amorphous InGaZnO4 (cooled at 270 K/ps), O atom (bonded to 2 In and 1 Zn; 3.17 Å from the defect) at interstitial H (charge +1; as a hydroxyl; nearest metals Zn at 2.5 Å, Zn at 2.5 Å, In at 2.7 Å, Ga at 3.0 Å and Ga at 3.0 Å)
functional: LAK on r2SCAN geometries
remark: such values missed their lab check; a learned potential made the glass
quadrupole coupling C_Q of ¹⁷O: 4.95 MHz

amorphous SiO2 surface bearing 4.1 OH groups per nm², reaction OH* + PhCOOH → C7H5O2* + H2O (PhCOOH = benzoic acid), 1.45 nm² surface unit cell
functional: HSE06-D3(BJ)//r2SCAN+rVV10
remark: not checked against measurements; one patch of a glass that a learned potential made; the slab has a lower form
reaction energy (from the separated reactants to the adsorbed products): -0.93 eV
reaction energy (from the separated reactants to the separated products): -0.27 eV
desorption energy of the gaseous product: 0.66 eV